First-principles data

PBEsol run on LaAgSeSO8 (P3m1) (remark: doubtful: the cell and its end members may not have kept one structure) finished: mixing enthalpy with respect to P-3m1 LaAgS2O8 and P-3m1 LaAgSe2O8 = 7.872 meV atom⁻¹